| Crystal | Symmetry | System | Functional | Result |
|---|---|---|---|---|
| ordered Mg0.5Zn0.5S | No. 156 | superlattice with a 1 + 1 repeat | r2SCAN+rVV10 | directional harmonic mean hole mass ⟨1/m_h*⟩⁻¹ 0.544 mₑ |
| Co1 Fe1 Ir4 Mo2 | No. 47 | superlattice with a 1 + 1 repeat | MACE-MPA-0 (machine-learned potential) | G_Hill 183.4 GPa; modulus of elasticity (Hill average) 458.7 GPa; isotropic Poisson ratio (VRH) 0.251; longitudinal wave speed c_L in a polycrystal 5.842 km/s; v_t (polycrystal) 3.370 km/s; θ_D from the mean sound velocity 464.1 K |